{"formula": "tetragonal intermetallic Zr4CoCu", "sg": "I422", "case": "(0 0 1)-oriented surface", "xc": "DFT (r2SCAN)", "workfunction [eV]": 4.08}
{"formula": "Ti5Al2C3", "sg": "R-3m", "case": "dilute V solute", "xc": "DFT (r2SCAN)", "enthalpy of solution of V [eV]": -0.23, "solution enthalpy ΔH_sol of V at the solid solubility limit [eV]": 0.03, "V(cell with one V solute) − V(pristine cell) [Å^3]": -4.0}
{"formula": "Au2Ga2TeS3", "sg": "C2", "xc": "DFT (r2SCAN)", "total magnetic moment per atom [μB per atom]": 0.00}
{"formula": "AlCl3", "sg": "Cmcm", "case": "(111) surface", "xc": "DFT (r2SCAN)", "surface energy per unit area [J m-2]": 0.07}
{"formula": "tetragonal ZnSiBi2", "sg": "I-42d", "case": "(2 1 1)-oriented surface", "xc": "DFT (r2SCAN)", "surface energy per unit area [J m-2]": 0.51}
{"formula": "orthorhombic Ba2Ge2Te5", "sg": "Pna21", "xc": "r²SCAN+rVV10", "total magnetic moment per atom [μB per atom]": 0.00}
{"formula": "monoclinic ordered Ag2CdSiTe0.25S3.75", "sg": "Cm", "xc": "r²SCANh", "calculated band gap with SOC [eV]": 1.62, "volumetric mass density [g/cm³]": 4.64, "E_hull (compound itself excluded from the hull) [meV/atom]": 32}
{"formula": "V5S8", "sg": "C2/m", "xc": "r²SCAN+rVV10", "heat of formation [eV per atom]": -1.22}
{"formula": "LaCoGe3", "sg": "I4mm", "xc": "r²SCAN+rVV10", "heat of formation [eV per atom]": -0.60}
{"formula": "tetragonal lanthanum tin oxide (LaSnO)", "sg": "P4/nmm", "case": "(1 0 0)-oriented surface", "xc": "DFT-PBEsol", "surface energy per unit area [J m-2]": 0.76}
{"formula": "monoclinic BiSb7Te12", "sg": "C2/m", "case": "substitutional Pd on the Sb site (PdSb)", "xc": "the study of a defect (r²SCAN+rVV10, against HSE06's band edges)", "defect formation energy at mid-gap under the most favorable growth conditions [eV]": 0.80}
{"formula": "FePt7N16", "sg": "R-3", "xc": "DFT (r2SCAN)", "modulus of rigidity (G) [GPa]": 193, "Young's modulus [GPa]": 478}